Computed values

We ran B2GP-PLYP-D3(BJ)//ωB97X-D3(BJ) on the gas-phase dissociative electron attachment e⁻ + ZrCp2Me → ZrCpMe + Cp⁻ (remark: not checked against measurements) and found that its thermochemical threshold energy at 0 K is 3.04 eV.
When the gas-phase ion-pair formation e⁻ + CF3CH=CF2 → CF2=CH⁻ + CF3⁺ + e⁻ (parent molecule: 1,1,3,3,3-pentafluoropropene) is calculated with r2SCAN-D4//ωB97X-D3(BJ) (remark: not checked against measurements), the thermochemical threshold energy at 0 K is 11.84 eV.
When the gas-phase dissociative ionization e⁻ + MnO(OH) → Mn(OH)⁺ + O + 2 e⁻ is calculated with ωB97M-V//ωB97X-D3(BJ) (remark: not checked against measurements; spin-contaminated), the thermochemical threshold energy at 0 K is 11.51 eV.
When Cl atom elimination from SO<sub>2</sub>Cl upon gas-phase electron capture to leave the SO<sub>2</sub>⁻ anion is calculated with CCSD(T)//ωB97X-D3(BJ) (remark: not checked against measurements), the thermochemical threshold energy at 0 K is -0.77 eV.
When the gas-phase dissociative ionization e⁻ + GeMe2Br2 → GeMeBr2 + CH3⁺ + 2 e⁻ is calculated with B2GP-PLYP-D3(BJ)//ωB97X-D3(BJ) (remark: not checked against measurements), the thermochemical threshold energy at 0 K is 13.04 eV.
We ran ωB97M-V//ωB97X-D3(BJ) on the gas-phase dissociative electron attachment e⁻ + CoOI2 → CoOI⁻ + I (remark: not checked against measurements; a ground state's spin is unsure) and found that its thermochemical threshold energy at 0 K is -2.41 eV.
When the gas-phase dissociative electron attachment e⁻ + RuCl2(OH) → RuCl2⁻ + OH is calculated with ωB97M-V//ωB97X-D3(BJ) (remark: not checked against measurements; a ground state's spin is unsure), the thermochemical threshold energy at 0 K is -0.34 eV.
We ran ωB97M-V//ωB97X-D3(BJ) on the gas-phase dissociative electron attachment e⁻ + AlEt3 → AlEt2⁻ + C2H5 (remark: not checked against measurements) and found that its thermochemical threshold energy at 0 K is 2.32 eV.
When the ionizing electron–AlH<sub>3</sub>(PH<sub>3</sub>) collision in the gas phase that yields the AlH<sub>3</sub> cation, a neutral PH<sub>3</sub> fragment and 2 free electrons is calculated with B2GP-PLYP-D3(BJ)//ωB97X-D3(BJ) (remark: not checked against measurements), the thermochemical threshold energy at 0 K is 10.91 eV.
We ran r2SCAN-D4//ωB97X-D3(BJ) on the electron-induced dipolar dissociation of gaseous IrCl3Br into Cl⁻ and IrCl2Br⁺ (remark: not checked against measurements; a ground state's spin is unsure) and found that its thermochemical threshold energy at 0 K is 8.15 eV.
We ran r2SCAN-D4//ωB97X-D3(BJ) on the fragmentation of an isolated ReO<sub>3</sub>(OH) molecule into ReO<sub>3</sub>⁻ and OH upon electron attachment (remark: not checked against measurements) and found that its thermochemical threshold energy at 0 K is 1.48 eV.
When the WCl<sub>5</sub>⁺ + SH⁻ channel in the electron-impact ion-pair dissociation of gas-phase WCl<sub>5</sub>(SH) is calculated with B2GP-PLYP-D3(BJ)//ωB97X-D3(BJ) (remark: not checked against measurements), the thermochemical threshold energy at 0 K is 7.89 eV.
When the gas-phase electron-impact dissociative ionization SiCl(OH)<sub>2</sub> + e⁻ → Cl⁺ + Si(OH)<sub>2</sub> + 2e⁻ is calculated with B2GP-PLYP-D3(BJ)//ωB97X-D3(BJ) (remark: not checked against measurements), the thermochemical threshold energy at 0 K is 15.60 eV.
We ran PBE0-D3(BJ)//ωB97X-D3(BJ) on the gas-phase dissociative electron attachment e⁻ + SiMe3(CH2Ph) → SiMe3 + CH2Ph⁻ (remark: not checked against measurements) and found that its thermochemical threshold energy at 0 K is 2.46 eV.
We ran r2SCAN-D4//ωB97X-D3(BJ) on the gas-phase dissociative electron attachment e⁻ + SiCl3(NEt2) → SiCl2(NEt2)⁻ + Cl (remark: not checked against measurements) and found that its thermochemical threshold energy at 0 K is 2.54 eV.
We ran PBE0-D3(BJ)//ωB97X-D3(BJ) on the gas-phase dissociative electron attachment e⁻ + PGMEA → CH3CHOC(O)CH3⁻ + CH2OMe (parent molecule: 1-methoxy-2-propyl acetate) (remark: not checked against measurements) and found that its thermochemical threshold energy at 0 K is 3.14 eV.